{"formula": "pair of neutral Cr and W atoms in vacuum", "case": "lowest electronic state found, classical scattering by the repulsive part of the potential, by centre-of-mass energy", "xc": "scalar-relativistic PBE0", "remark": "not checked against measurements", "diffusion cross section at 100 eV [Å²]": 3.79, "diffusion cross section at 300 eV [Å²]": 2.55, "diffusion cross section at 1000 eV [Å²]": 1.50, "diffusion cross section at 3000 eV [Å²]": 0.826}
{"formula": "gaseous SbO2Br⁺", "case": "doublet, cation of: bromodioxoantimony", "xc": "ωB97X-D3(BJ)", "max. Hirshfeld spin on any one O atom": 0.96, "integrated spin density on the Br atom (Hirshfeld partitioning)": 0.02}
{"formula": "amorphous In-Zn-O with In:Zn = 1:2", "case": "O atom (bonded to 2 In and 2 Zn; 3.01 Å from the defect) at an O vacancy (charge +2; the missing O was bonded to 4 In; nearest metals In at 2.1 Å, In at 2.2 Å, In at 2.4 Å, In at 2.8 Å and Zn at 3.0 Å)", "xc": "HSE06 on r²SCAN geometries", "remark": "such values missed their lab check; a learned potential made the glass; includes a lasting rearrangement of the glass", "electric quadrupole coupling constant C_Q of the O-17 nucleus [MHz]": 2.20}
{"formula": "tantalum on the lithium sublattice at the 180-degree (11-20) domain wall in R3c-phase LiNbO3", "case": "the Y wall, charge +4, defect at (0.25, 0.25, 0.25) of the non-polar parent's rhombohedral cell, one defect per 82 Å² of wall", "xc": "r²SCAN on r²SCAN+rVV10 geometries", "remark": "not checked against measurements", "ΔE‡ for motion of the undefected domain wall, same area of wall [eV]": 0.214}
{"formula": "AlMe2Cl adsorbed on α-cristobalite SiO2(101) with 4.9 Si-H per nm²", "case": "coverage 0.61 per nm², intact", "xc": "ωB97M-V//r²SCAN+rVV10", "remark": "not checked against measurements; counts from the monomer, though the vapour can be largely dimers", "E_ads (negative for stable adsorption) [eV]": -0.75}
{"formula": "ordered Mg0.5Cd0.5Ag", "sg": "Fm-3m, cubic", "case": "(110) top surface, current along [1-10], single crystal with fully diffuse surfaces", "xc": "r²SCAN + a Boltzmann size-effect model", "remark": "not checked against measurements; its bulk resistivity comes from a calculation that missed its lab check", "ρ(295 K) of a square wire, w = h = 5 nm [micro-ohm cm]": 25.1, "ρ(295 K) of a square wire, w = h = 10 nm [micro-ohm cm]": 14.6, "ρ(295 K) of a square wire, w = h = 20 nm [micro-ohm cm]": 9.27}
{"formula": "In-Ga-Zn oxide (amorphous, 1:1:4 metal atomic ratio)", "case": "Zn atom (bonded to 5 O; 3.94 Å from the defect) at interstitial H (charge -1; as H on metal; nearest metals Ga at 1.5 Å, Ga at 2.3 Å, Zn at 2.5 Å, Zn at 3.0 Å and Ga at 3.1 Å)", "xc": "r²SCAN", "remark": "not checked against measurements; a learned potential made the glass; usually not the lowest form at this charge; without the cell's charged background, about 0.2 eV higher per unit of positive charge; with the core hole its sign may differ", "initial-state Zn 1s core-level shift (CLS) from the mean Zn binding energy in the defect-free film [eV]": 0.13, "initial-state Zn 1s core-level shift (CLS) from the same atom's binding energy in the pristine structure [eV]": 0.03}
{"formula": "bare Ru(0001) surface", "case": "bis(ethylcyclopentadienyl)ruthenium adsorbed on a full inhibitor layer of (dimethylamino)trimethylsilane (bound by SiMe3(NMe2) → SiC5H14N* + ½ H2; 1.9 per nm²), less one molecule per cell,, 1.57 nm² cell", "xc": "transition-state theory on r²SCAN+rVV10", "remark": "not checked against measurements; with estimated vibrations", "Arrhenius activation energy of molecular desorption at 250 °C [eV]": 1.21, "log10 of the prefactor of molecular desorption in s⁻¹ at 250 °C": 18.5, "lg(k_des/s⁻¹), molecular desorption, T = 150 °C": 4.1, "lg(k_des/s⁻¹), molecular desorption, T = 250 °C": 6.9, "lg(k_des/s⁻¹), molecular desorption, T = 350 °C": 8.7}
{"formula": "A-type lanthana", "case": "interstitial N (N_i)", "xc": "HSE06", "minimum N–O interatomic distance in charge state +3 [Å]": 1.25, "minimum N–O interatomic distance in charge state +2 [Å]": 1.36, "minimum N–O interatomic distance in charge state +1 [Å]": 1.25, "minimum N–O interatomic distance in charge state 0 [Å]": 1.34, "minimum N–O interatomic distance in charge state -1 [Å]": 1.40}
{"formula": "Si0.5Ge0.5(100)-(2×1), with one H on each dimer atom", "case": "F atom (in C5H3F6O2; bonded to C; one of 6 alike) of reacted hexafluoroacetylacetone (enol) (turned into C5H3F6O2 (with H from the slab, on Si)), coverage 0.82 per nm²", "xc": "HSE06 ΔSCF on r²SCAN+rVV10 geometries", "remark": "not checked against measurements; one random arrangement of the alloy; other products may be lower", "F 1s core-level shift vs. C-bonded F lying 1.34 Å from its non-hydrogen neighbour in gaseous Hhfac [eV]": -1.87}
{"formula": "rock-salt MgO with 2 Be for Mg in 16 formula units", "case": "one quasi-random cell, (001) film at +2% biaxial strain, space group P1", "xc": "GGA-PBEsol", "remark": "not checked against measurements", "lowest zone-centre optical mode frequency (32-atom cell, LO–TO splitting neglected) [cm⁻¹]": 183, "highest Γ-point optical phonon frequency (32-atom cell, without LO-TO splitting) [cm⁻¹]": 858}
{"formula": "aqueous conversion of [Zr(C2H3O2)(OH)(H2O)6]²⁺ (dodecahedral, singlet, ligand bound by 1 carboxyl O) to [Zr(C2H3O2)(OH)(H2O)4]²⁺ (pentagonal bipyramidal, singlet, ligand bound by 2 carboxyl O)", "case": "balanced by liquid water; ligand, in any protonation state: acetate", "xc": "LC-ωPBE-D3(BJ)/SMD//B3LYP-D4 with no outer waters", "remark": "not checked against measurements", "standard Gibbs energy change at 25 °C [kJ/mol]": -28.8}
{"formula": "polar orthorhombic (Pca21) Hf0.5Zr0.5O2 with Sc on 6.25% of the cation sites and F on 3.12% of the anion sites", "case": "stress-free, one quasi-random Hf15Zr15Sc2O62F2 cell, single domain, axis 1 the long one and 3 along the polarization as counted from fluorite", "xc": "HSE06", "remark": "not checked against measurements", "33 component of the piezoelectric strain tensor d [pm/V]": -1.4, "31 component of the piezoelectric strain tensor d [pm/V]": -4.1, "32 component of the piezoelectric strain tensor d [pm/V]": -2.0, "15 component of the piezoelectric strain tensor d [pm/V]": -4.0, "24 component of the piezoelectric strain tensor d [pm/V]": 5.6, "effective thin-film piezoelectric constant d33,f, clamped in plane, along c [pm/V]": -3.11}
{"formula": "amorphous InGaZnO4 with a low mass density of 5.24 g cm⁻³", "case": "In atom (bonded to 6 O; 3.08 Å from the defect) at interstitial H (charge -1; as H on metal; nearest metals Zn at 1.6 Å, Zn at 1.7 Å, Ga at 2.7 Å, Zn at 3.1 Å and In at 3.1 Å)", "xc": "LAK on r²SCAN geometries", "remark": "such values missed their lab check, which had only other elements; a learned potential made the glass; usually not the lowest form at this charge", "indium-115 quadrupolar coupling C_Q [MHz]": 101}
{"formula": "an extra Cu atom in amorphous SiO2", "case": "charge 0, mean over cells' lowest sites", "xc": "r²SCAN", "remark": "a learned potential made the glass", "atoms-in-molecules (AIM) charge on Cu [e]": 0.41, "M_tot [μB]": 1}
{"formula": "HCl adsorbed on amorphous Si3N4 with 4.3 NH2 and 4.3 NH per nm²", "case": "coverage 0.86 per nm², intact", "xc": "RPBE-D3//r²SCAN+rVV10", "remark": "not checked against measurements; one small patch, and a learned potential made the glass; the surface is metastable, as it has a lower form; at best metastable, as a reacted form is lower in r2SCAN+rVV10", "E_ads (negative for stable adsorption) [eV]": -0.25}
{"formula": "an isolated pair of neutral Be and In atoms", "case": "lowest electronic state found, relative to the separate atoms", "xc": "scalar-relativistic MP2", "remark": "not checked against measurements", "V(r = 0.9 Å) [eV]": 61.96, "V(r = 1 Å) [eV]": 40.41, "V(r = 1.1 Å) [eV]": 27.13, "V(r = 1.2 Å) [eV]": 18.56, "V(r = 1.3 Å) [eV]": 12.81, "V(r = 1.4 Å) [eV]": 8.847}
{"formula": "dissociative attachment process e + ZrF4(NH3) → F⁻ + ZrF3(NH3) in the gas phase", "xc": "ωB97M-V//ωB97X-D3(BJ)", "remark": "not checked against measurements", "reaction threshold energy from thermochemistry at 0 K [eV]": 3.44}
{"formula": "gas-phase reaction Co(acac)(cod) → Co(acac) + cod", "case": "acac: acetylacetonato, cod: 1,5-cyclooctadiene", "xc": "r²SCAN-D4//PBE0-D3(BJ)", "remark": "not checked against measurements; the functionals disagree widely; a ground state's spin is unsure", "bond strength as the dissociation enthalpy at T = 298 K [kJ/mol]": 246.1}
{"formula": "anion fragmentation (Sn(NH2)2⁻ → Sn(NH2) + NH2⁻, gas phase)", "xc": "ωB97M-V//ωB97X-D3(BJ)", "remark": "not checked against measurements", "0 K dissociation energy [eV]": 2.62}
{"formula": "In-Ga-Zn oxide (amorphous, 1:2:1 metal atomic ratio)", "case": "Zn atom (bonded to 4 O; 3.93 Å from the defect) at interstitial H (charge -1; as a hydroxyl; nearest metals Ga at 2.5 Å, Ga at 2.6 Å, Ga at 2.6 Å, Ga at 2.6 Å and In at 2.6 Å)", "xc": "LAK on r²SCAN geometries", "remark": "such values missed their lab check; a learned potential made the glass; metals trap two of the electrons, and in HSE06 such forms are almost never as stable as charge +1", "QCC C_Q for Zn-67 [MHz]": -22.4}
{"formula": "monoclinic zirconium dioxide", "sg": "P21/c, monoclinic", "case": "In replacing Zr (InZr), charge -1", "xc": "r²SCAN", "average partial charge from Bader analysis of 2 zirconium atoms 3.4 Å away from the defect center [e]": 2.66, "average partial charge from Bader analysis of 3 zirconium atoms 3.5 Å away from the defect center [e]": 2.66, "net Bader charge of one zirconium atom located 3.6 Å from the centre of the defect [e]": 2.65, "net Bader charge of one oxygen atom located 3.6 Å from the centre of the defect [e]": -1.30, "net Bader charge of one zirconium atom located 3.9 Å from the centre of the defect [e]": 2.65}
{"formula": "Ti(N(CH3)2)Cp adsorbed on Si/Ti-terminated C54-TiSi2(131) (axes a < b < c)", "xc": "rev-vdW-DF2", "shortest Ti-Si distance (adsorbate Ti, surface Si) [Å]": 2.57, "shortest Ti_ads–Ti_surf distance [Å]": 2.94, "shortest N-Ti distance (adsorbate N, surface Ti) [Å]": 2.10, "shortest C-Ti distance (adsorbate C, surface Ti) [Å]": 2.54, "intra-adsorbate Ti–N bond length [Å]": 2.16, "intra-adsorbate C–N bond length [Å]": 1.48}
{"formula": "amorphous Al2O3 with 7.2 OH per nm²", "case": "reaction BCl3 → BCl2* + Cl*, 1.11 nm² cell", "xc": "r²SCAN+rVV10", "remark": "this method missed its lab check on barriers; includes a surface proton's move; one patch of a glass that a learned potential made; other bonds change too; the slab has a lower form", "activation barrier from the adsorbed state [eV]": 0.40}